At the HSE06 level, a (11-20) slab of NaCuBrI [P3m1, No. 156] (10.8 Å thick film) shows a surface energy of 0.09 J/m2.
At the r2SCAN level, a (100) slab of LaZn4 [Cmcm, No. 63] (6.2 Å thick film) shows a surface energy of 1.12 J/m2.
At the MACE-MPA-0 (machine-learned potential) level, a (100) slab of Zr2TiN [Immm, No. 71] (6.6 Å thick film) shows a surface energy of 1.93 J/m2.
At the PBEsol+SOC level, the (100) surface of CaCoMnGe2 [I-4m2] (3.9 Å film) shows a surface energy of 1.44 J/m2.
According to r2SCAN, the (001) surface of Sb3Te2Se2 [C2/m] (14.3 Å film) has a surface energy of 0.13 J/m2.
At the SG4 level, a (10-11) slab of beta-Po (13.1 Å thick film) shows a surface energy of 0.24 J/m2.
At the LDA level, the (001) surface of γ-MnO2 [C2/m] (6.0 Å film) (remark: not the ground state; doubtful: it includes the strain energy of another functional's geometry) shows a surface energy of 1.02 J/m2.
At the r2SCAN level, a (11-20) slab of ordered Cd0.25Zn0.75S [R3m, No. 160] (3.9 Å thick film) shows a surface energy of 0.38 J/m2.
According to HSE06, a (10-10) slab of Sr2Ni3 [P-3m1, No. 164] (3.5 Å thick film) (remark: doubtful: it includes the strain energy of another functional's geometry) has a surface energy of 0.78 J/m2.
According to PBEsol, a (010) slab of W2MoVO8 [Cmm2, No. 35] (3.4 Å thick film) (remark: doubtful) has a surface energy of 1.43 J/m2.
At the SCAN+rVV10 level, a (11-20) slab of MgVN2 [R-3m, No. 166] (7.2 Å thick film) (remark: doubtful: it includes the strain energy of another functional's geometry) shows a surface energy of 2.44 J/m2.
At the PBEsol level, a (100) slab of ThOsSi3 [I4mm, No. 107] (12.6 Å thick film) shows a surface energy of 1.72 J/m2.